formula & space group & case & method & remark & CBM effective mass [m0] \\
\hline
ordered CaGe$_2$Se$_{1.5}$S$_{1.5}$ & #10 & - & DFT (LDA) & - & 0.20 \\
MgSnP$_2$O$_8$ & #12 & (010) biaxial strain, ε = +0.5% & DFT-PBEsol & - & 0.55 \\
Pb2MgS3 & Amm2 & - & DFT-r2SCAN & - & 0.26 \\
ordered W$_{0.5}$Mo$_{0.5}$S$_{0.25}$Se$_{1.75}$ & #156 & (0001) biaxial strain, ε = +0.5% & GFN1-xTB (tight binding) & doubtful: it relaxed to a cell whose proportions differ from the given one's by over 8% & 0.96 \\
C$_{10}$H$_4$N$_2$S$_2$ & #2 & (010) biaxial strain, ε = +0.5% & rVV10 & doubtful & 2.11 \\
C7H6N4S3 & P-1 & - & rVV10 & doubtful: the cell isn't fully relaxed & 2.47 \\
Ag$_2$Cu$_2$TiS$_4$ & #121 & - & DFT (LDA) & - & 1.02 \\
ZnP$_2$ & #33 & pressurized to 5 GPa & DFT-PBEsol & - & 0.46 \\
NaMgAsO$_4$ & #82 & - & WC & - & 0.49 \\
Cs$_2$PbHgCl$_6$ & #225 & under uniaxial strain of -1.2% in the [111] direction & MS2 & doubtful & 0.29 \\
HgAlNO & #51 & - & LAK & - & 0.58 \\
C$_{16}$H$_{12}$N$_2$O$_8$PtS$_4$ & #2 & pressurized to 4 GPa & HISS+SOC & - & 1.02 \\